Computed values

[a mean-field microkinetic model on rev-vdW-DF2 (worse than guessing on published processes)] thermally activated atomic layer deposition of Ir on iridium (111) from Ir(hexafluoroacetylacetonato)(CO)₂, O₃ and H₂ dosed in that order, doses: 10 Pa for 2 s then 100 Pa for 10 s then 100 Pa for 10 s, with 5 s purges, hfac: hexafluoroacetylacetonate (remark: this model missed its lab check; the model has no sink for the precursor's carbon, so any that stays limits growth; self-limited growth; the outcome rests on a by-product's vapour pressure, which is very unsure): net Ir growth per cycle (400 °C) = 0.74 atoms/nm²